Q: What does r2SCAN meta-GGA give for La-doped wurtzite Al<sub>0.75</sub>Sc<sub>0.25</sub>N with La on 12.5% of cation sites (zero pressure, one Al<sub>30</sub>Sc<sub>12</sub>La<sub>6</sub>N<sub>48</sub> SQS) (remark: the same calculation in r2SCAN+rVV10 missed its lab check)?
A: The kt² is 13.1 %.

Q: What does DFT (PBEsol) give for Ca-doped wurtzite ZnO with Ca on 8.33% of cation sites ((0001) growth plane, -2% biaxial strain, disorder represented by a single quasi-random Zn<sub>44</sub>Ca<sub>4</sub>O<sub>48</sub> supercell) (remark: not checked against measurements)?
A: The kt² is 5.3 %.

Task: estimate the DFT (PBEsol) result for wurtzite GaN with Sc on 50% of the cation sites ((0001) film at 0% biaxial strain, one quasi-random Ga24Sc24N48 cell) (remark: not checked against measurements).
Answer: kt² 27.1 %

Q: What does DFT-LDA give for Sc-doped wurtzite AlN with Sc on 12.5% of cation sites (zero pressure, one Al<sub>42</sub>Sc<sub>6</sub>N<sub>48</sub> SQS) (remark: the same calculation in r2SCAN+rVV10 missed its lab check)?
A: The kt² is 12.5 %.

Task: estimate the DFT (PBEsol) result for B-doped wurtzite AlN with B on 4.17% of cation sites ((0001) growth plane, 0% biaxial strain, disorder represented by a single quasi-random Al<sub>46</sub>B<sub>2</sub>N<sub>48</sub> supercell) (remark: the same calculation in r2SCAN+rVV10 missed its lab check).
Answer: kt² 7.1 %

Q: What does HSE06 hybrid DFT give for Lu-doped wurtzite Al<sub>0.67</sub>Sc<sub>0.33</sub>N with Lu on 12.5% of cation sites (zero pressure, one Al<sub>26</sub>Sc<sub>16</sub>Lu<sub>6</sub>N<sub>48</sub> SQS) (remark: the same calculation in r2SCAN+rVV10 missed its lab check)?
A: The kt² is 28.0 %.

Q: What does r2SCAN meta-GGA give for wurtzite Al0.83Sc0.17N with O on 12.5% of the anion sites and compensating vacancies on 4.17% of the cation sites (stress-free, one quasi-random Al38Sc8N42O6 cell) (remark: the same calculation in r2SCAN+rVV10 missed its lab check)?
A: The kt² is 14.6 %.

Task: estimate the DFT (PBEsol) result for lithium- and indium-codoped wurtzite ZnO, with 16.7% and 16.7% of cation sites occupied, respectively (zero pressure, one Zn<sub>32</sub>Li<sub>8</sub>In<sub>8</sub>O<sub>48</sub> SQS) (remark: not checked against measurements; the gap is narrow, which makes responses unsure).
Answer: kt² 18.7 %